Computed values

1. Pb2 Se1 Sn1 Te3 Zn1 (Pm, #6): rev-vdW-DF2 (remark: doubtful: the pseudopotential, basis or grid may have caused an error) largest normal-mode wavenumber at the simulation cell's Brillouin-zone center 151.1 cm⁻¹